DFT results

| Crystal | Case | Theory | Remark | Al IAO charge (ground state) [e] |
|---|---|---|---|---|
| Al2O3 on InGaZnO4 (both amorphous) | Al atom (bonded to 5 O at 1.75 to 2.06 Å; 2.1 Å from the defect's centre; 5.1 Å into the amorphous Al2O3 from the interface) at an O vacancy (charge +2; 4.3 Å into the amorphous Al2O3 from the interface) in a stack | DFT-HSE06 | one small model of the interface; includes a wider rearrangement of the stack | 1.32 |
| Al2O3 on GaN(0001) | Al atom (bonded to 4 O at 1.76 to 1.84 Å; 3.2 Å from the defect's centre; 4.8 Å into the amorphous Al2O3 from the interface at the Ga face (0001) of GaN) at interstitial H (charge +1; 2.6 Å into the amorphous Al2O3 from the interface at the Ga face (0001) of GaN) in a stack | DFT-HSE06 | one small model of the interface; the glass has partly ordered | 1.37 |
| Al2O3 on In3GaZn2O8 (both amorphous) | Al atom (bonded to 5 O at 1.75 to 1.91 Å; 2.3 Å from the defect's centre; 5.3 Å into the amorphous Al2O3 from the interface) at interstitial H (charge +1; 3.6 Å into the amorphous Al2O3 from the interface) in a stack | DFT-HSE06 | one small model of the interface; includes a wider rearrangement of the stack | 1.34 |
| Al2O3 on (001) silicon | Al atom (bonded to 3 O at 1.73 to 1.84 Å and 1 Al at 2.46 Å; 1.6 Å from the defect's centre; 7.2 Å into the amorphous Al2O3 from the other interface) at an O vacancy (charge 0; 6.7 Å into the amorphous Al2O3 from the interface) in a stack | DFT-HSE06 | one small model of the interface; includes a wider rearrangement of the stack | 0.91 |
| Al2O3 on SiO2 (both amorphous) | Al atom (bonded to 3 O at 1.74 to 1.82 Å and 2 Al at 2.54 to 2.84 Å; 1.5 Å from the defect's centre; 4.3 Å into the amorphous Al2O3 from the interface) at an O vacancy (charge 0; 3.7 Å into the amorphous Al2O3 from the interface) in a stack | DFT-HSE06 | one small model of the interface | 0.93 |